First-principles data

Si on Hf's site in a stack of monoclinic HfO2(001) between TaC(001) electrodes, 3.2 Å from the electrode's outer plane at interface 1, in the monoclinic HfO2, at a site bonded to 1 C + 5 O, 7.5×10¹³ per cm² | DFT (r2SCAN) (remark: one site in one model; the defect moves or rebonds away from this site; includes another atom's leaving its site; includes a wider rearrangement of the stack; not checked against measurements) | energy of formation with respect to silicon and hexagonal close-packed hafnium, evaluated at the electrode Fermi level: 2.07 eV
Al on Hf's site in a stack of monoclinic HfO2(010) between Mo(110) electrodes, 8.2 Å from the electrode's outer plane at interface 1, in the monoclinic HfO2, at a site bonded to 7 O, 9.4×10¹³ per cm² | DFT (r2SCAN) (remark: one site in one model; not checked against measurements) | E_f(EF = electrode Fermi level) vs. fcc Al and hcp Hf: 2.27 eV
Cl at the O site in amorphous HfO₂ and amorphous SiO₂ between TiN(001) electrodes with 1.7 additional O per nm², 11.3 Å from the electrode's outer plane at interface 1 (with the amorphous HfO2) and 0.9 Å from the boundary between the oxides, in the amorphous HfO2, at a site bonded to 3 Hf, 8.6×10¹³ per cm² | hybrid DFT (HSE06) (remark: one site in one model; includes a wider rearrangement of the stack; a lone defect's would differ; not checked against measurements) | defect formation energy at the electrode Fermi level, referenced to Cl₂ and O₂ molecules: 2.61 eV
C on O's site in a stack of monoclinic HfO2(001) between Ti3AlC(001) electrodes, 9.2 Å from the electrode's outer plane at interface 1, in the monoclinic HfO2, at a site bonded to 3 Hf, 7.5×10¹³ per cm² | hybrid DFT (HSE06) (remark: one site in one model; includes a wider rearrangement of the stack; a lone defect's would differ; run without spin; not checked against measurements) | energy of formation with respect to graphite and isolated O₂ molecules, with the Fermi level set by the electrode: 6.06 eV
interstitial C in a stack of amorphous Al2O3 between Ru(0001) electrodes, 1.1 Å from the electrode's outer plane at interface 1, 10.5×10¹³ per cm² | DFT (PBEsol) (remark: one site in one model; not checked against measurements) | formation energy at the electrode's Fermi level (against graphite): 0.27 eV
H_O substitution in the TiN(001)/amorphous Ta₂O₅/TiN(001) sandwich containing 5.2 extra O per nm², 2.3 angstrom from the electrode's outer atomic plane at interface no. 1, bonding partners 1 Ta and 1 Ti, 8.6×10¹³ per square centimetre | DFT (r2SCAN) (remark: one site in one model; the defect moves or rebonds away from this site; includes a wider rearrangement of the stack; not checked against measurements) | defect formation energy at the electrode Fermi level, referenced to H₂ and O₂ molecules: 4.05 eV
interstitial N in a stack of amorphous ZrO2 between TiN(001) electrodes with 5.2 more O per nm², 0.9 Å from the electrode's outer plane at interface 1, 8.6×10¹³ per cm² | LAK (remark: one site in one model; not checked against measurements) | formation energy with the electron reservoir at the electrode Fermi level and N₂ molecules as the atomic reservoir: 2.19 eV
Y on Hf's site in a stack of monoclinic HfO2(010) between TiN(001) electrodes with 3.7 more O per nm², 2.8 Å from the electrode's outer plane at interface 1, at a site bonded to 6 O, 9.4×10¹³ per cm² | LAK (remark: one site in one model; not checked against measurements) | defect formation energy at the electrode's EF, with hcp Y and hcp Hf as reservoirs: -0.28 eV